First-principles data

| Formula | Symmetry | Method | Result | lab value |
|---|---|---|---|---|
| Na2TlMnCl8 | P-1 | r2SCAN+U+rVV10 shifted to the HSE06 gap | refractive index at 589 nm (at 45° from b) 1.82; refractive index at 589 nm (at 43° from c) 2.05; refractive index at 589 nm (at 39° from a) 2.11 | - |
| SrCaCuF<sub>6</sub> | No. 163 | r2SCAN shifted to the HSE06 gap | refractive index at 589 nm (across c) 1.42; refractive index at 589 nm (along c) 1.41 | - |
| CaAsO<sub>2</sub>I | No. 11 | r2SCAN shifted to the HSE06 gap + spin-orbit coupling | refractive index at 589 nm (at 51° from a) 2.08; refractive index at 589 nm (at 37° from c) 2.15; refractive index at 589 nm (along b) 2.20 | - |
| K<sub>2</sub>NpGeS<sub>4</sub> | No. 10 | r2SCAN+rVV10 shifted to the HSE06 gap | refractive index at 589 nm (nearly perpendicular to the ab plane) 2.39; refractive index at 589 nm (along b) 2.64; refractive index at 589 nm (at 5° from a) 2.91 | - |
| NaPaN<sub>2</sub> | No. 166 | r2SCAN shifted to the HSE06 gap + spin-orbit coupling | refractive index at 589 nm (across c) 2.65; refractive index at 589 nm (along c) 2.20 | - |
| FrRbSb<sub>3</sub> | No. 69 | r2SCAN shifted to the HSE06 gap + spin-orbit coupling | refractive index at 589 nm (along a) 3.58; refractive index at 589 nm (along b) 2.30; refractive index at 589 nm (along c) 2.77 | - |
| Sr3CrO5 | I4/mcm | r2SCAN+U shifted to the HSE06 gap | refractive index at 589 nm (across c) 1.93; refractive index at 589 nm (along c) 2.00 | - |
| niobium(V) oxide (Nb<sub>2</sub>O<sub>5</sub>) | No. 19 | r2SCAN shifted to the HSE06 gap | refractive index at 589 nm (along a) 2.20; refractive index at 589 nm (along b) 2.12; refractive index at 589 nm (along c) 2.18 | Nb2O5 (B, C2/c): refractive index 2.64 (at 632.8 nm) |
| TlTaS<sub>3</sub> | No. 62 | r2SCAN shifted to the HSE06 gap | refractive index at 589 nm (along a) 3.16; refractive index at 589 nm (along b) 3.11; refractive index at 589 nm (along c) 3.27 | - |
| Ce(NH3)3Cl3 | P-1 | r2SCAN+rVV10 shifted to the HSE06 gap | refractive index at 589 nm (at 46° from c) 1.56; refractive index at 589 nm (at 28° from b) 1.56; refractive index at 589 nm (at 42° from a) 1.57 | - |
| LiBePO4 | I-4 | r2SCAN shifted to the HSE06 gap | refractive index at 589 nm (across c) 1.58; refractive index at 589 nm (along c) 1.59 | - |
| RbBe4P3 | P4/mmm | r2SCAN shifted to the HSE06 gap | refractive index at 589 nm (across c) 2.89; refractive index at 589 nm (along c) 2.91 | - |